Computed values

Within r2SCAN+rVV10, Y2CoC [Immm] is found to have a normalized volume derivative of the magnetic moment, (V/M)(dM/dV) of 0.86 and a bulk modulus B of 66.3 GPa. ordered Mg0.5Hg0.5SiP2 [I-4] was studied in r2SCAN shifted to the HSE06 gap, where its calculated optical absorption onset relative to E_g equals 0.22 eV, its direct optical absorption onset E_onset at 10 μm⁻¹ equals 2.89 eV, its α at 589 nm (direct transitions only) equals 0.00 per μm and its maximum theoretical PV efficiency for a 0.5-micrometer-thick absorber (direct absorption only) equals 13.6 %. YNiCu2Ga4 [R-3m] was studied in r2SCAN, where its ρλ product along the least favorable axis equals 21.5 ×10⁻¹⁶ Ω m². SrInF5 [C2/c] was studied in r2SCAN, where its strontium electric field gradient (V_zz) equals 3.52 ×10²¹ V/m², its Sr-site field-gradient asymmetry parameter equals 0.40, its unsigned quadrupole coupling constant (QCC) of Sr equals 26.0 MHz, its highest NQR transition frequency for Sr equals 4.27 MHz, its indium electric field gradient (V_zz) equals -5.04 ×10²¹ V/m² and its In-site field-gradient asymmetry parameter equals 0.74.